Simulation summary

the gas-phase ligand exchange MoF5 + BCl3 → MoClF4 + BCl2F | transition-state theory with Eckart tunneling on r2SCAN-D4//ωB97X-D3(BJ) (remark: not checked against measurements; overstated, as the saddle lies below the reactants) | log₁₀ of the second-order rate constant (cm³ molecule⁻¹ s⁻¹) in the infinite-pressure limit at 100 °C -12.9 | log₁₀ of the second-order rate constant (cm³ molecule⁻¹ s⁻¹) in the infinite-pressure limit at 200 °C -13.4 | log₁₀ of the second-order rate constant (cm³ molecule⁻¹ s⁻¹) in the infinite-pressure limit at 300 °C -13.6 | log₁₀ of the second-order rate constant (cm³ molecule⁻¹ s⁻¹) in the infinite-pressure limit at 400 °C -13.8
WO(CH3O)3Cl + CH3OH → WO(CH3O)4 + HCl (gas-phase protonolysis) | transition-state theory with Eckart tunneling on r2SCAN-D4//ωB97X-D3(BJ) (remark: the same calculation in ωB97M-V missed its lab check on rates) | log₁₀ of the second-order rate constant (cm³ molecule⁻¹ s⁻¹) in the infinite-pressure limit at 100 °C -14.2 | log₁₀ of the second-order rate constant (cm³ molecule⁻¹ s⁻¹) in the infinite-pressure limit at 200 °C -14.2 | log₁₀ of the second-order rate constant (cm³ molecule⁻¹ s⁻¹) in the infinite-pressure limit at 300 °C -14.3 | log₁₀ of the second-order rate constant (cm³ molecule⁻¹ s⁻¹) in the infinite-pressure limit at 400 °C -14.3
the gas-phase protolysis ZrCl4 + CH3CH(CH3)OH → Zr(CH3CH(CH3)O)Cl3 + HCl | transition-state theory with Eckart tunneling on PW6B95-D3(BJ)//ωB97X-D3(BJ) (remark: the same calculation in ωB97M-V missed its lab check on rates) | log₁₀ of the second-order rate constant (cm³ molecule⁻¹ s⁻¹) in the infinite-pressure limit at 100 °C -14.6 | log₁₀ of the second-order rate constant (cm³ molecule⁻¹ s⁻¹) in the infinite-pressure limit at 200 °C -14.7 | log₁₀ of the second-order rate constant (cm³ molecule⁻¹ s⁻¹) in the infinite-pressure limit at 300 °C -14.6 | log₁₀ of the second-order rate constant (cm³ molecule⁻¹ s⁻¹) in the infinite-pressure limit at 400 °C -14.6
Ta(CH3O)(CH3)2Cl2 + CH3OH → Ta(CH3O)2(CH3)Cl2 + CH4 (gas-phase protonolysis) | transition-state theory with Eckart tunneling on PBE0-D3(BJ)//ωB97X-D3(BJ) (remark: the same calculation in ωB97M-V missed its lab check on rates) | log₁₀ of the second-order rate constant (cm³ molecule⁻¹ s⁻¹) in the infinite-pressure limit at 100 °C -17.6 | log₁₀ of the second-order rate constant (cm³ molecule⁻¹ s⁻¹) in the infinite-pressure limit at 200 °C -17.2 | log₁₀ of the second-order rate constant (cm³ molecule⁻¹ s⁻¹) in the infinite-pressure limit at 300 °C -16.8 | log₁₀ of the second-order rate constant (cm³ molecule⁻¹ s⁻¹) in the infinite-pressure limit at 400 °C -16.5
gas-phase addition pathway from WOCl4 + HCOOH to W(HCOO)(OH)Cl4 | transition-state theory with Eckart tunneling on PBE0-D3(BJ)//ωB97X-D3(BJ) (remark: not checked against measurements; may be far slower at low pressure) | log₁₀ of the second-order rate constant (cm³ molecule⁻¹ s⁻¹) in the infinite-pressure limit at 100 °C -21.0 | log₁₀ of the second-order rate constant (cm³ molecule⁻¹ s⁻¹) in the infinite-pressure limit at 200 °C -19.5 | log₁₀ of the second-order rate constant (cm³ molecule⁻¹ s⁻¹) in the infinite-pressure limit at 300 °C -18.5 | log₁₀ of the second-order rate constant (cm³ molecule⁻¹ s⁻¹) in the infinite-pressure limit at 400 °C -17.8
the gas-phase silylation Ti(CH3)2Cp2 + SiH4 → Ti(SiH3)(CH3)2Cp + CpH | transition-state theory with Eckart tunneling on PW6B95-D3(BJ)//ωB97X-D3(BJ) (remark: not checked against measurements; part of the path wasn't followed, so the barrier may be higher) | log₁₀ of the second-order rate constant (cm³ molecule⁻¹ s⁻¹) in the infinite-pressure limit at 100 °C -42.3 | log₁₀ of the second-order rate constant (cm³ molecule⁻¹ s⁻¹) in the infinite-pressure limit at 200 °C -36.5 | log₁₀ of the second-order rate constant (cm³ molecule⁻¹ s⁻¹) in the infinite-pressure limit at 300 °C -32.7 | log₁₀ of the second-order rate constant (cm³ molecule⁻¹ s⁻¹) in the infinite-pressure limit at 400 °C -30.0
bimolecular gas-phase exchange HfI4 + TiCl4 → HfClI3 + TiCl3I | transition-state theory with Eckart tunneling on PBE0-D3(BJ)//ωB97X-D3(BJ) (remark: not checked against measurements; a lower saddle may exist; overstated, as the saddle lies below the reactants) | log₁₀ of the second-order rate constant (cm³ molecule⁻¹ s⁻¹) in the infinite-pressure limit at 100 °C -13.7 | log₁₀ of the second-order rate constant (cm³ molecule⁻¹ s⁻¹) in the infinite-pressure limit at 200 °C -14.0 | log₁₀ of the second-order rate constant (cm³ molecule⁻¹ s⁻¹) in the infinite-pressure limit at 300 °C -14.2 | log₁₀ of the second-order rate constant (cm³ molecule⁻¹ s⁻¹) in the infinite-pressure limit at 400 °C -14.3
the gas-phase ligand exchange NbBr5 + Al(N(CH3)2)3 → Nb(N(CH3)2)Br4 + Al(N(CH3)2)2Br | transition-state theory with Eckart tunneling on ωB97M-V//ωB97X-D3(BJ) (remark: not checked against measurements; in ωB97M-V at 300 °C it's limited by collisions, so only an upper bound; overstated, as the saddle lies below the reactants) | log₁₀ of the second-order rate constant (cm³ molecule⁻¹ s⁻¹) in the infinite-pressure limit at 100 °C -9.7 | log₁₀ of the second-order rate constant (cm³ molecule⁻¹ s⁻¹) in the infinite-pressure limit at 200 °C -9.6 | log₁₀ of the second-order rate constant (cm³ molecule⁻¹ s⁻¹) in the infinite-pressure limit at 300 °C -9.6 | log₁₀ of the second-order rate constant (cm³ molecule⁻¹ s⁻¹) in the infinite-pressure limit at 400 °C -9.7